DFT results

Co7Si8Zr in Pmmm, #47 was studied in LDA, where its density of electronic states g(E) within roughly 0.4 eV on either side of the Fermi level equals 0.596 states/eV per atom, its electron spin polarization in an energy window around EF equals -1.73 % and its max. atomic spin moment ms equals 0.203 Bohr magnetons.

Co4Fe3Pd4Pt in Pmm2, #25 was studied in PBEsol, where its density of electronic states g(E) within roughly 0.4 eV on either side of the Fermi level equals 0.847 states/eV per atom, its electron spin polarization in an energy window around EF equals -54.06 % and its max. atomic spin moment ms equals 2.969 Bohr magnetons.

HfPd4Se5Te5 in P3m1, #156 was studied in r²SCAN+rVV10, where its density of electronic states g(E) within roughly 0.4 eV on either side of the Fermi level equals 0.389 states/eV per atom.

O6PbRu2Sr in Pmma, #51 (Pmma order with 33% unlike pairs) was studied in r²SCAN+rVV10, where its density of electronic states g(E) within roughly 0.4 eV on either side of the Fermi level equals 0.319 states/eV per atom, its electron spin polarization in an energy window around EF equals -75.49 % and its max. atomic spin moment ms equals 1.125 Bohr magnetons.

Within PBE+D3(BJ), TiSn3Se8 in C2/m (+2% biaxial strain in the (100) plane, other dimensions held) is found to have a density of electronic states g(E) within roughly 0.4 eV on either side of the Fermi level of 0.290 states/eV per atom, a ΔE vs. the undeformed cell of 7.337 meV/atom and an average of the two in-plane principal stresses (tension taken as positive) of 2.409 GPa.

TaSb2 in C2/m was studied in r2SCAN, where its density of electronic states g(E) within roughly 0.4 eV on either side of the Fermi level equals 0.170 states/eV per atom.

Within PBEsol, AuCuSn2 in P-3m1, #164 (+3% biaxial strain in the (0001) plane, other dimensions held) is found to have a density of electronic states g(E) within roughly 0.4 eV on either side of the Fermi level of 0.354 states/eV per atom, a ΔE vs. the undeformed cell of 20.45 meV/atom and an average of the two in-plane principal stresses (tension taken as positive) of 5.246 GPa.

Within r²SCAN+SOC, C6HfNb2Ta2Ti in P3m1, #156 (-1.2% uniaxial strain along [0001]) is found to have a density of electronic states g(E) within roughly 0.4 eV on either side of the Fermi level of 0.286 states/eV per atom.

Within PBE+D3(BJ), Mo3S8Zr in Pmm2, #25 (+2.4% biaxial strain in the (010) plane) (remark: doubtful: the average over energy may be far from the value at the Fermi level itself, and can even change the other way) is found to have a density of electronic states g(E) within roughly 0.4 eV on either side of the Fermi level of 0.312 states/eV per atom.

C6Mo3NbW2 in P3m1, #156 (+1.5% uniaxial strain along [11-20]) was studied in revTPSS, where its density of electronic states g(E) within roughly 0.4 eV on either side of the Fermi level equals 0.287 states/eV per atom.

NbVN2 in P-6 (+1.5% biaxial strain in the (0001) plane) was studied in PBE, where its density of electronic states g(E) within roughly 0.4 eV on either side of the Fermi level equals 0.194 states/eV per atom.

Fe8MoWZr2 in P3m1, #156 was studied in PBEsol (remark: doubtful), where its density of electronic states g(E) within roughly 0.4 eV on either side of the Fermi level equals 1.281 states/eV per atom, its electron spin polarization in an energy window around EF equals 2.93 % and its max. atomic spin moment ms equals 1.224 Bohr magnetons.

WMo2N3 in P-6m2 (-2% biaxial strain in the (11-20) plane) was studied in LDA, where its density of electronic states g(E) within roughly 0.4 eV on either side of the Fermi level equals 0.449 states/eV per atom.

CaFe4Hf in P-6m2, #187 (no spin) was studied in PBE, where its density of electronic states g(E) within roughly 0.4 eV on either side of the Fermi level equals 1.710 states/eV per atom.

I2SbSe16Ta3 in F222, #22 (on the lattice of Ta3NbSe16I2) was studied in PBEsol, where its density of electronic states g(E) within roughly 0.4 eV on either side of the Fermi level equals 0.313 states/eV per atom.

Within PBEsol, NbMo3N4 in P-6m2 (P-6m2 order with 6% unlike pairs) is found to have a density of electronic states g(E) within roughly 0.4 eV on either side of the Fermi level of 0.439 states/eV per atom.

Within GFN1-xTB (tight binding), Chevrel-phase Mo6NaSe8 (+3% biaxial strain in the (10-10) plane) is found to have a density of electronic states g(E) within roughly 0.4 eV on either side of the Fermi level of 0.906 states/eV per atom, a ΔE vs. the undeformed cell of 11.02 meV/atom and an average of the two in-plane principal stresses (tension taken as positive) of 2.742 GPa.

Within PBEsol, CoRuSn2 in P6/mmm, #191 is found to have a density of electronic states g(E) within roughly 0.4 eV on either side of the Fermi level of 0.908 states/eV per atom, an electron spin polarization in an energy window around EF of -16.72 % and a max. atomic spin moment ms of 0.792 Bohr magnetons.

Ca2Si3C in R32 was studied in PBEsol, where its density of electronic states g(E) within roughly 0.4 eV on either side of the Fermi level equals 0.303 states/eV per atom.

MoSn3S8 in R-3m was studied in PBEsol, where its density of electronic states g(E) within roughly 0.4 eV on either side of the Fermi level equals 0.462 states/eV per atom.

MnCoB in Pnma was studied in LDA (remark: not the ground state), where its density of electronic states g(E) within roughly 0.4 eV on either side of the Fermi level equals 0.939 states/eV per atom, its electron spin polarization in an energy window around EF equals 17.95 % and its max. atomic spin moment ms equals 1.516 Bohr magnetons.

Within PBE, NbO4Zr in P21212, #18 (on the lattice of ZrTiO4) (remark: doubtful: a missing or small moment may come from starting with too little spin, or none) is found to have a density of electronic states g(E) within roughly 0.4 eV on either side of the Fermi level of 0.508 states/eV per atom.

Within PBEsol, TiCo6Ge3Si3 in P3m1 (-2% biaxial strain in the (0001) plane) is found to have a density of electronic states g(E) within roughly 0.4 eV on either side of the Fermi level of 0.714 states/eV per atom, an electron spin polarization in an energy window around EF of -0.71 %, a max. atomic spin moment ms of 0.168 Bohr magnetons, a ΔE vs. the undeformed cell of 12.19 meV/atom and an average of the two in-plane principal stresses (tension taken as positive) of -8.620 GPa.

Within PBE+D3(BJ), MoNb3S7Se in P3m1, #156 (+1.5% biaxial strain in the (0001) plane, other dimensions held) (remark: doubtful) is found to have a density of electronic states g(E) within roughly 0.4 eV on either side of the Fermi level of 0.541 states/eV per atom.